formula & symmetry & case & method & transition level above valence band (+1/0) [eV] & transition level below conduction band (+1/0) [eV] & transition level above valence band (0/-1) [eV] & transition level below conduction band (0/-1) [eV] \\
\hline
SrAgP & P6$_{3}$/mmc, #194 & O atom occupying a P lattice site ($\mathrm{O_{P}}$) & HSE & 0.18 & 0.71 & 0.39 & 0.50 \\